Computed values

crystal; symmetry; system; method; remark; defect formation enthalpy ΔHf [eV]
CdMg4ZnO6; Cm; neutral native Cd interstitial, pure-element reservoirs, 36-atom supercell; LAK; doubtful: it includes the strain energy of another functional's geometry; 5.02
Zr2Ti2NbN5; R3m; neutral Nb-on-Zr antisite defect (site 1 of 2), pure-element reservoirs, 40-atom supercell; r2SCAN+SOC; -; 1.30
Ti5TaSb2; P-4m2; neutral Ti-on-Ta antisite defect, pure-element reservoirs, 32-atom supercell; r2SCAN+SOC; doubtful: it includes the strain energy of another functional's geometry; -0.44
BeH2 (beryllium hydride); I-42d; neutral vacancy on the Be sublattice, Be-rich environment, 48 atoms per supercell; GGA-PBEsol; -; 2.12
TaFe4Zn; F-43m; neutral vacancy on the Ta sublattice, pure-element reservoirs, 24-atom supercell; r²SCAN; -; 3.48
GeSb2Se4; R3m; neutral Se interstitial, 28-atom cell, from the pure elements; PET-OMAD-S (machine-learned potential); doubtful: it includes the strain energy of another functional's geometry; 1.10
BaPt4In6; P-6m2; neutral In-on-Pt antisite (8-fold site), 33-atom cell, from the pure elements; optB88-vdW; doubtful: it includes the strain energy of another functional's geometry; 1.48
InGeI3; Cmcm; neutral vacancy on the I sublattice (site 2 of 2), pure-element reservoirs, 30-atom supercell; r²SCAN; doubtful; 2.49
Cd7HgS7Se; R3m; neutral Se-on-S antisite (site 3 of 7), 48-atom cell, from the pure elements; MACE-MPA-0 (machine-learned potential); -; 0.02
K2Sn2S5; C2/c; neutral S vacancy (site 2 of 3), 36-atom cell, from the pure elements; PET-MAD-S 1.6 (machine-learned potential); -; 1.35
InBr (indium(I) bromide); Cmcm; neutral vacancy on the In sublattice, Br-rich environment, 24 atoms per supercell; PET-OMat-S (machine-learned potential); -; -0.96
Y8Ru; P-62m; neutral vacancy on the Y sublattice (13-fold site), Y-rich environment, 27 atoms per supercell; SCAN+rVV10; doubtful: it includes the strain energy of another functional's geometry; 1.90
MgZr3Pd12; P4/mmm; neutral Pd vacancy (site 1 of 5), 32-atom cell, from the pure elements; r²SCAN; -; 1.74
MgCd6Se3Te4; R3m; neutral Te vacancy (site 3 of 4), 42-atom cell, from the pure elements; r2SCAN+D4; -; 2.80
ordered Ge0.4Si0.6C; Imm2; neutral C-on-Ge antisite defect (next to 2 C), pure-element reservoirs, 50-atom supercell; GGA-PBEsol; -; 0.29
Y2Pt5Cu5; Pmmm; neutral H interstitial, 24-atom cell, from the pure elements; SevenNet-0 (machine-learned potential); -; -0.13
Ti4GeC2P; P-6m2; neutral native Ge interstitial, pure-element reservoirs, 32-atom supercell; BEEF-vdW; doubtful: it includes the strain energy of another functional's geometry; 3.23
ordered CoGe0.375Si0.625; R3; neutral interstitial B atom, pure-element reservoirs, 64-atom supercell; GGA-PBEsol; -; 2.47
V2NbTa2C5; R-3m; neutral Nb-on-vanadium antisite defect, pure-element reservoirs, 40-atom supercell; r2SCAN+SOC; -; -0.14
In3GaP3As; Amm2; neutral P vacancy (next to 1 Ga and 3 In), 32-atom cell, from the pure elements; GGA-PBEsol; -; 2.44
BeCu2Cl4; I-42m; neutral vacancy on the Cu sublattice, pure-element reservoirs, 35-atom supercell; OFR2; doubtful: it includes the strain energy of another functional's geometry; -0.32
SrPd4Si2; P42/mnm; neutral vacancy on the Sr sublattice, pure-element reservoirs, 28-atom supercell; MACE-MPA-0 (machine-learned potential); -; 2.65
In7GaP2As6; Pmm2; neutral vacancy on the As sublattice (site 3 of 4), pure-element reservoirs, 32-atom supercell; r2SCAN+rVV10; doubtful: it includes the strain energy of another functional's geometry; 2.89
HfSnPtSe6; -; neutral Se-on-Pt antisite defect in a sheet, pure-element reservoirs, 36-atom supercell; r²SCAN; -; 1.91